compound	symmetry	method	theoretical energy gap [eV]
TiCaSrO4	P4/nmm	HSE06	3.5
sulvanite Cu3NbTe4	P-43m	HSE06	1.5
Mn3Na2CsAs3	P4/nmm	r2SCAN	1.2
PtBaRa2Po2	P-3m1	r2SCAN+rVV10	1.4
CuCdO4H4	Pm	HSE06	3.6
AgMgCa	Pnma	PBE	0.0
K3CO3F	R-3c	PBE	3.9
BeMoO4	I-4	HSE06	5.5